| Compound | Space group | Case | Theory | Remark | Highest phonon wavenumber at q = 0 (without LO–TO splitting) [cm-1] |
|---|---|---|---|---|---|
| Sr2ZnO3 | Pnma | +2% biaxial strain in the (100) plane | DFT-r2SCAN | without LO-TO splitting | 534 |